Computed values

Compound & Space group & Case & Method & Remark & Highest phonon wavenumber at q = 0 (without LO–TO splitting) [cm-1] \\
\hline
In$_{3}$Pd$_{4}$La$_{2}$Si & No. 115 & - & PBEsol & without LO-TO splitting & 243 \\
RuCu$_{3}$Ti$_{2}$ & No. 65 & - & r²SCAN & without LO-TO splitting & 293 \\
In$_{4}$Ga$_{2}$P$_{5}$As & No. 156 & - & GFN1-xTB (tight binding) & without LO-TO splitting & 370 \\
CuPS$_{2}$ & No. 160 & - & MACE-MPA-0 (machine-learned potential) & without LO-TO splitting & 433 \\
CdPd$_{5}$Sb & No. 123 & - & PET-OMAD-S (machine-learned potential) & without LO-TO splitting & 220 \\
Pt$_{2}$ZrY & No. 123 & - & PET-OMAD-S (machine-learned potential) & without LO-TO splitting & 209 \\
MnBGe & No. 11 & - & PET-OMat-S (machine-learned potential) & without LO-TO splitting & 697 \\
CaZn2O3 & Immm & - & rigid-ion Morse (force field) & without LO-TO splitting & 698 \\
Na$_{2}$CsAs & No. 225 & - & MACE-MPA-0 (machine-learned potential) & without LO-TO splitting & 124 \\
TiNiCu4Al2 & Pmmm & - & PBEsol & without LO-TO splitting & 406 \\
Ni$_{3}$Au$_{4}$ & No. 8 & - & PET-OMat-S (machine-learned potential) & without LO-TO splitting & 192 \\
C$_{22}$H$_{19}$NOSe & No. 1 & at 2 GPa & HSE06+D3(BJ) & doubtful: the cell isn't fully relaxed; without LO-TO splitting & 3257 \\
C$_{8}$H$_{18}$N$_{2}$O$_{4}$ & No. 12 & at 1 GPa & PET-OMat-S+D3(BJ) (machine-learned potential) & without LO-TO splitting & 3083 \\
Ti$_{2}$PBi & No. 194 & - & LDA & without LO-TO splitting & 428 \\
SrP$_{6}$ & No. 70 & - & PBEsol+D3(BJ) & without LO-TO splitting & 422 \\
Ru$_{2}$ReSb & No. 139 & - & r²SCAN & without LO-TO splitting & 244 \\
Ag$_{3}$Ir$_{4}$W & No. 139 & - & PET-OMat-S (machine-learned potential) & without LO-TO splitting & 211 \\
Fe$_{3}$Re$_{5}$ & No. 65 & - & PBEsol & without LO-TO splitting & 238 \\
Ni$_{3}$Pt$_{5}$ & No. 119 & - & EAM (force field) & without LO-TO splitting & 219 \\
ZnHgSe$_{2}$ & No. 26 & - & PET-OMAD-S (machine-learned potential) & without LO-TO splitting & 217 \\
B$_{6}$P$_{3}$BiSb$_{2}$ & No. 156 & - & MACE-MPA-0 (machine-learned potential) & without LO-TO splitting & 577 \\
UNaN$_{4}$ & No. 166 & - & PBEsol & without LO-TO splitting & 769 \\
Pd5SnAs2 & Immm & - & MACE-MPA-0 (machine-learned potential) & without LO-TO splitting & 210 \\
MoTi$_{2}$SiGe$_{5}$ & No. 5 & - & PET-OMAD-S (machine-learned potential) & without LO-TO splitting & 340 \\
In6AlSb7 & R3m & - & SevenNet-0 (machine-learned potential) & without LO-TO splitting & 262 \\
Cs2TaBr6 & Fm-3m & - & WC & without LO-TO splitting & 210 \\
Zn$_{2}$SrCs$_{2}$S$_{4}$ & No. 12 & - & PET-MAD-S 1.6 (machine-learned potential) & without LO-TO splitting & 312 \\
Pd7Au2 & P-31m & - & PBEsol & without LO-TO splitting & 202 \\
Zn$_{2}$Pb$_{5}$Se$_{3}$Te$_{4}$ & No. 44 & - & PET-MAD-S 1.6 (machine-learned potential) & without LO-TO splitting & 199 \\
NiAgPd3Al & P-6m2 & - & EAM (force field) & without LO-TO splitting & 266 \\
ZnHgCd$_{2}$Se$_{4}$ & No. 6 & - & MACE-MPA-0 (machine-learned potential) & without LO-TO splitting & 185 \\
CdBa$_{2}$B$_{2}$O$_{6}$ & No. 166 & - & MACE-MPA-0 (machine-learned potential) & without LO-TO splitting & 1143 \\